First-principles data

At the PBEsol level, CaYAuGe (F-43m, #216) shows a density of states N(E) averaged over approximately EF ± 0.2 eV of 0.337 states/eV per atom and a Fermi-surface average of vF of 4.576 10⁵ m/s.

At the PBEsol level, the (001) TaV2N surface (C2/m, #12) (8.4 Å thick film) (remark: doubtful) shows a maximum local spin moment of 0.975 μB.

At the PBEsol level, the (110) surface of Co2AgAl3 (P4/mmm) (10.0 Å film) shows a surface energy γ of 1.87 J m⁻².

At the PBEsol level, half-Heusler ZrNiGe (F-43m, #216) shows a modulus of rigidity (Hill average) of 86.49 GPa, a VRH-averaged elastic modulus E of 218.1 GPa, an elastic stiffness constant C11 of 269.4 GPa, an elastic stiffness constant C12 of 93.42 GPa, an elastic stiffness constant C44 of 85.51 GPa and a ν_VRH of 0.261.

At the r²SCAN+rVV10 level, CaMnReO8 (Cm, #8) shows an energy relative to the composition-weighted average of CaMn2O8 and CaRe2O8 in their P-3m1 forms of -2.360 meV/atom.

At the r2SCAN level, Sn substituting for Zr (site 1 of 2) in Zr4C2TeSe (P-6m2, #187) (1 out of 16) shows a substitution energy E_sub of 5.39 eV.

According to PBEsol, a neutral vacant Hg site (site 2 of 3) in Hg6S2Se3Te (P-4m2, #115) (24-atom cell, μi = μi(pure element)) has a defect formation enthalpy ΔHf of 1.02 eV.

According to LDA, the (101) surface of Mg5Y (P4/mmm) (6.7 Å film) has a workfunction of 3.72 eV.